DFT results

[HISS] O vacancy in amorphous In2O3 (in cells of 150 atoms) (remark: a learned potential made the glass; not checked against measurements; leaves out sites that trap nothing; some of its traps are shallow in r2SCAN, and may ionise in a larger cell): standard deviation of the (+2/0) charge transition level over sites = 0.30 eV, standard deviation over sites of the transition level ε(+2/0), including any exothermic hop at each charge = 0.20 eV
[DFT-HSE06] zinc-blende SiC, Ni replacing Si (NiSi), 3C polytype, charge -1, spin 3/2, about Td symmetry, nucleus: C with 4 Si at 1.88 to 1.90 Å, 4.76 Å from the atom with the most spin, mean of 12 alike: ¹³C hyperfine tensor eigenvalue with the smallest absolute value = 2.75 MHz, A(¹³C) principal value (second largest in magnitude) = 2.76 MHz, ¹³C hyperfine tensor eigenvalue with the largest absolute value = 4.87 MHz, core-polarization correction to the ¹³C Fermi-contact hyperfine coupling = -0.58 MHz
[scalar-relativistic ωB97M-V] isolated neutral Hf–Tl diatomic system, lowest-energy spin-unrestricted solution found (remark: unlike r2SCAN's): difference between the numbers of majority- and minority-spin electrons at 1.1 Å = 3, difference between the numbers of majority- and minority-spin electrons at 1.5 Å = 3, difference between the numbers of majority- and minority-spin electrons at 1.6 Å = 1
[HSE06-D3(BJ)//r²SCAN+rVV10] unpassivated Ge(100) p(2×2) surface with buckled dimers, reaction SiH3(NiPr2) → SiH3* + NiPr2* (dissociative adsorption), A = 1.28 nm² per surface cell (remark: not checked against measurements): E_ads of the unreacted molecule (negative = bound) = -1.12 eV, energy of the product relative to the separated reactants = -1.22 eV, reaction energy ΔE, separated reactants → product, at the most favorable site found = -1.71 eV
[DFT (LDA)] wurtzite ZnS containing 50 at.% cadmium relative to total cations, no applied stress, one SQS realization with cell contents Zn24Cd24S48, uniformly poled (one domain) (remark: not checked against measurements): effective d33,f of a film clamped by its substrate, along c = 2.68 pm/V
[RPBE on r²SCAN geometries] Si1 Ti1 in Pnma, Zr diffusion via vacancies, substituting for Ti, with an Ti vacancy partner, cell setting b < c < a (remark: not checked against measurements): solute–vacancy binding energy (positive = attractive) = 0.04 eV
[DFT-r2SCAN] an SnS-type monolayer of SnTe, at +1% biaxial strain, in a form that is relaxed from a start with the two planes slid opposite ways, and the metals close together between the chalcogens, on the polar form's lattice (remark: not checked against measurements): relative energy (polar phase set to zero) = 134.91 meV per 4-atom cell
[ωB97M-V/SMD//B3LYP-D4 with no outer waters] aqueous conversion of [Cu(C8H4O4)(H2O)5] (octahedral, doublet, ligand bound by 1 carboxyl O) to [Cu(C8H4O4)(H2O)3] (square pyramidal, doublet, ligand bound by 2 carboxyl O), balanced by liquid water; ligand, in any protonation state: phthalate (remark: not checked against measurements): ΔG° at 25 °C = -13.9 kJ/mol
[PBEsol ΔSCF on r²SCAN+rVV10 geometries] OH-terminated α-cristobalite SiO2(101) bearing 4.9 single Si–OH groups per square nanometer, C atom (in C4H10AlO3; bonded to 2 H, O and C) of the adsorbed product of the step O-AlEt2* + O3 → O-AlEt(OOOEt)* (earlier: AlEt3 monomer binds at O-H and loses Et as C2H6), adsorbed at an areal density of 0.61/nm² (remark: not checked against measurements; the product may have lower forms): C 1s BE shift from gas-phase Et3Al (reference atom: C bonded to 3 H and C) = 0.95 eV
[LAK on r²SCAN geometries] amorphous In-Zn oxide (In:Zn = 1:2), O atom (bonded to 1 In and 3 Zn; 2.50 Å from the defect) at interstitial H (charge -1; as a hydroxyl; nearest metals Zn at 2.5 Å, In at 2.8 Å, Zn at 2.9 Å, Zn at 3.1 Å and In at 3.1 Å) (remark: such values missed their lab check; a learned potential made the glass; it may ionize in a larger cell; metals trap two of the electrons, and in HSE06 such forms are almost never as stable as charge +1): ¹⁷O NMR quadrupolar coupling parameter C_Q = 4.23 MHz
[PBEsol ΔSCF on HSE06 geometries] a-Al2O3/β-Ga2O3(-201), O atom (bonded to 4 Ga at 1.93 to 2.07 Å; 4.6 Å from the defect's centre; 1.6 Å into the β-Ga2O3 from the interface) at an O vacancy (charge +2; 6.0 Å into the β-Ga2O3 from the interface) in a stack (remark: atoms' shifts narrowly missed their lab check; one small model of the interface; the glass has partly ordered): O 1s binding energy shift with respect to the same atom without the defect = 0.96 eV, O 1s ΔBE, initial-state part (with defect minus without, same atom) = 1.00 eV, O 1s chemical shift due to final-state effects, relative to the same atom in the defect-free system = -0.04 eV
[r²SCAN on r²SCAN+rVV10 geometries] amorphous SiOₓ with x = 1.5 (modelled as Si44O66), one Ar atom, at one cell's bottleneck, in a ring of 8 Si and 7 O atoms, centred 2.11 Å from the nearest atom of the undisturbed glass, closest contact Ar to O 2.58 Å (remark: not checked against measurements; the glass is a bond-switching model): gas permeation barrier, taken as the maximum insertion energy along the easiest path through the glass with respect to the free gas = 1.38 eV, diffusion barrier (highest point on the lowest-barrier path through the glass, relative to the lowest-energy site) = 1.42 eV
[ωB97M-V/C-PCM//B3LYP-D4] H3PO4 etching of the Sn-O bond of the Sn(OH)3-OIn(OH)2(H2O) cluster (model of an In, Ga, Zn or Sn oxide, e.g. IGZO or ITO) in water, microsolvated by 3 additional H2O, etchant at 1 M, associative route (new group binds the metal first), not the lowest identified (remark: this method missed its lab check; the metal has fewer neighbors than in many solids, so may react far more easily than its film; the metal may hold too few waters; ωB97M-V's barriers on metals are below measured ones; forms with a further bridge, which can be much lower, were left out): Gibbs energy of activation at 25 °C taken as the largest increase from the reactants or any preceding minimum = 73.4 kJ/mol
[PBE0-D3(BJ)/SMD//B3LYP-D4] the aqueous oxidation of the Ge-Si bond of Ge(OSiH3)2(SiH3)-SiH3 (a cluster model of SiGe under its native oxide) by H2O2, 3 further explicit waters, etchant at 1 mol/L, multistep oxidation (remark: this method missed its lab check): relative Gibbs free energy of Int1 (bond unbroken, 25 °C, separated reactants = 0) = 75.4 kJ/mol, Gibbs free energy of the second intermediate (bond cleaved, nothing in its place) relative to the separated reactants at 25 °C = 61.1 kJ/mol, Gibbs energy of the third transition state relative to the separated reactants (Ge-O forms, O-O breaks and 2 H transfers, 25 °C) = 88.1 kJ/mol
[harmonic transition-state theory on rev-vdW-DF2] reaction Ru(CH2CHCHCH2)(PhEt)* → Ru(CH2CHCHCH)(PhEt)* + H* on Ru(10-11), PhEt: ethylbenzene (remark: this method missed its lab check on barriers): log10 k_b (s⁻¹ per site, unit coverages) at 300 °C = 9.7
[r²SCAN+rVV10//rev-vdW-DF2] the reaction Al(CH3)2ClI* → Al(CH3)2I* + Cl* on Al-terminated D023-ZrAl3(110) (remark: the same calculation in rev-vdW-DF2 missed its lab check): forward activation barrier from the adsorbed reactant = 0.62 eV
[r²SCAN on HSE06 geometries] m-HfO2, Sn–Cu defect pair (Sn_Hf–Cu_i), charge 0, spin 1/2, about C1 symmetry, nucleus: Sn with 5 O at 2.03 to 2.21 Å and 1 Cu at 2.45 Å, part of the defect and with the most spin (remark: this charge is never the stable one; the isotropic part lacks core polarization): Fermi contact term of the ¹¹⁹Sn hyperfine interaction = -20690 MHz, anisotropic part (A∥ − a)/2 of the ¹¹⁹Sn hyperfine interaction = -119 MHz
[HISS] O dangling bond (backed by three Hf) with Cl in place of the O near the interface of amorphous HfO2 on monolayer MoS2, 2.0 Å deep in a-HfO2, measured from interface 1 (remark: one site in one model; not checked against measurements): passivation reaction energy (negative if exothermic) exchanging atoms with Cl2 molecules and O2 molecules (Fermi level at mid-gap of monolayer MoS2) = -0.43 eV
[DFT-HSE06] Ga7AlAs8 in F-43m, Cd on Al's site, an ordered alloy: closest cadmium–arsenic distance, charge state 0 = 2.56 angstrom, Cd displacement from the ideal lattice site, charge state 0 = 0.02 angstrom, closest cadmium–arsenic distance, charge state -1 = 2.57 angstrom, Cd displacement from the ideal lattice site, charge state -1 = 0.02 angstrom
[DFT-r2SCAN] α-Al2O3, Hg replacing Al (HgAl), net spin moment: 2 μB for charge +1, 1 μB for charge 0 (remark: the carrier changes its orbital on the way; from an extrapolated curve; such barriers missed their lab check, and real ones can be far lower): classical hole trapping barrier from configuration-coordinate potential energy curves, defect charge 0 before capture = 0.01 eV
[r²SCAN+rVV10] wz-AlN:Sr,Si with 8.33% Sr and 8.33% Si as percentages of all cation sites, unstressed, one Al40Sr4Si4N48 SQS, uniform polarity inversion across the flat-layer hexagonal state (remark: not checked against measurements): switching barrier E_b = 320.8 meV per formula unit, energy of the switched state relative to the initial state, with the dopant sites unchanged = 1.2 meV per formula unit, P_sp (half the switching charge along c) = 131.5 μC/cm²
[rev-vdW-DF2] reaction Ru(acac)2(CO)2(g) + 6 AlH3(N(CH3)3)(g) → RuAl6(s) + 6 N(CH3)3(g) + 2 CH3CHCH2(g) + 6 CO(g) + 10 H2(g), acac: acetylacetonate (remark: this method missed its lab check, putting depositions too far uphill): electronic energy of reaction = 5.66 eV, ΔG_rxn (200 °C, each gas at 1 bar) = -6.49 eV, ΔG_rxn (300 °C, each gas at 1 bar) = -8.77 eV, ΔG_rxn (400 °C, each gas at 1 bar) = -11.07 eV
[HSE06 on r²SCAN geometries] non-crystalline In-Ga oxide of metal composition In:Ga = 3:1, O atom (bonded to 3 In and 1 Ga at 2.10 to 2.21 Å) (the lower in coupling of 2 such), pristine, quenched model 8 (remark: such values missed their lab check; a learned potential made the glass): ¹⁷O NMR quadrupolar coupling parameter C_Q = -1.77 MHz
[LDA on r²SCAN+rVV10 geometries] slab model of the orthorhombic Pca21 ZrO2 (100) surface (free-standing, 6 cation layers), polar axis along c, 1 × 2 lateral supercell, bare slab, 1 Ce_Zr substitutionals per 51 Å² cell, dopants in the second cation layer (remark: the same calculation in r2SCAN+rVV10 missed its lab check; the doped film is only metastable with the dopants in the middle): Ce segregation energy relative to the film center, negative when favorable = -0.059 eV per Ce
[ωB97X-D3(BJ)] ligand-exchange pathway from TiF4 + In(CH3)3 to Ti(CH3)F3 + In(CH3)2F in the gas phase: r(Ti–F) of the reacting bond in the first reactant = 1.74 angstrom, Mayer's bond order for the reacting titanium-fluorine bond in the first-listed reactant = 0.98, Hirshfeld stockholder charge of the first reactant's titanium atom = 0.84 e, second reactant's reacting In–C bond length = 2.15 angstrom, Mayer bond order in reactant 2 of the In–C bond involved in the reaction = 1.03, Hirshfeld (stockholder) charge of indium in the second reactant = 0.60 e
[DFT-PBEsol] Zn_6/c-TaN(100) (clean surface, distorted cubic substrate), no chemical reaction with the support (remark: the same calculation in r2SCAN+rVV10 missed its lab check; a larger cell may hold a lower, longer shape; a soft, vacancy-free slab, unlike the real crystal): E_upright/heaped − E_flat = 0.42 eV
[DFT-r2SCAN] C1 Mo2 in Pbcn, In diffusion via vacancies, Mo-site substitution plus Mo vacancy, a < c < b cell convention, element-rich limits at the elemental phases or spontaneous vacancy onset, ignoring other compounds (remark: this method missed its lab check; diffusion in real samples may be far faster): activation energy of diffusion with equilibrium vacancies, Mo-rich = 4.96 eV, activation energy of diffusion with equilibrium vacancies, C-rich = 4.70 eV
[DD-PBE0 on r²SCAN geometries] Ni_i in amorphous Zn2SiO4, ensemble mean over amorphous models, lowest-energy site in each (remark: not checked against measurements; a learned potential made the glass): (3+/2+) charge transition level above the VBM = 0.91 eV, (2+/1+) charge transition level above the VBM = 4.28 eV, (1+/1-) charge transition level above the VBM = 4.52 eV
[ωB97M-V//ωB97X-D3(BJ)] the gas-phase protolysis Ni(CH2CHCH2)Cp + CH3CH2OH → Ni(CH3CH2O)Cp + CH3CHCH2 (remark: this method missed its lab check on transition metals' reaction enthalpies): enthalpy change of the reaction at 298 K = 9.6 kJ/mol, Gibbs free energy of reaction at 100 °C and 1 bar = -5.9 kJ/mol, Gibbs free energy of reaction at 200 °C and 1 bar = -9.3 kJ/mol, Gibbs free energy of reaction at 300 °C and 1 bar = -12.5 kJ/mol, Gibbs free energy of reaction at 400 °C and 1 bar = -15.5 kJ/mol
[r²SCAN+rVV10] ZnTe in F-43m, interstitial Au (remark: a lower state may be missing): unpaired electron number in the q = +1 state = 0.0, unpaired electron number in the q = 0 state = 1, unpaired electron number in the q = -1 state = 0.0
[ωB97M-V//ωB97X-D3(BJ)] the product complex of the gas-phase abstraction Zn(CH3)2 + O → Zn(CH2)(CH3) + OH, triplet (remark: not checked against measurements; a structure keeps a stray imaginary mode): enthalpy minus the summed enthalpies of the isolated reactants, all at 298 K = -135.9 kJ/mol
[r²SCAN on r²SCAN+rVV10 geometries] bare (-111) surface of monoclinic ZrO2, F atom (bonded to Cl) of intact adsorbed ClF3, adsorbed at an areal density of 0.75/nm² (remark: at best metastable, as a reacted form is lower; less sure, as electrons probably drifted into a level that the hole pulls down): Bader charge on core-ionised F, counting the hole's positive charge = 0.09 e, number of electrons gained by the adsorbate on core-hole formation from Bader analysis, which overestimates the charge transfer = 0.47